P6₃/mmc BN(0001)/Fm3̄m NiSi₂(111) interface
functional: r2SCAN+rVV10
remark: this method missed its lab check
out-of-plane ε_∞ of the film: 2.74

TiAl(101) on pseudobrookite-type Ta₃N₅(011)
functional: r2SCAN+rVV10
remark: this method failed its lab check
ideal work of separation (W_sep): 2.38 J/m^2
W_ad (capped at 2γ_metal): 2.38 J/m^2
equilibrium contact angle: 81 °

I4/mcm Ta₂Ni(110)/P3̄m1 Ti₂O(101̄0) interface
functional: r2SCAN+rVV10
separation work: 5.13 J/m^2
shortest interatomic distance across the interface: 2.66 Å
contact potential across the interface: 0.18 eV

P6̄m2 GaSe(0001) on Fm3̄m MgSe(100)
functional: r2SCAN+rVV10 with HSE06 band edges
VBM of the film relative to the substrate: 0.01 eV
CBM of the film relative to the substrate: -0.74 eV

P6₃mc MgTe(101̄0) on P3̄m1 SrMg₂As₂(0001)
functional: r2SCAN+rVV10 with HSE06 band edges
VBM of the film relative to the substrate: -0.92 eV
CBM of the film relative to the substrate: 0.33 eV

Sb₃Sr deposited on a-HfSiO₄
functional: r2SCAN with HSE06 band edges
remark: a learned potential made the glass; doubtful
φ_Bp: 4.938 eV

Fm3̄m Yb(110)/Pm3̄m Sr₃BiN(110)
functional: r2SCAN+rVV10 with HSE06 band edges
remark: this method failed a lab check: a barrier's change between two metals on one substrate
φ_Bn: 0.67 eV

P212121 BaSiO3(001) on P21/c Pb2O3(10-2)
functional: r2SCAN+rVV10 with HSE06 band edges
VBM of the film relative to the substrate: -0.84 eV
CBM of the film relative to the substrate: 3.63 eV